DFT results

| Crystal | Symmetry | Functional | Density ρ [g/cm^3] | Energy above the lowest-energy combination of other phases [meV atom⁻¹] | Cohesion energy [eV per atom] | N(E_F) [per eV per atom] |
|---|---|---|---|---|---|---|
| Al₃Zn₂Y₃ | #63 | r2SCAN meta-GGA | 4.61 | 6 | 3.77 | 0.46 |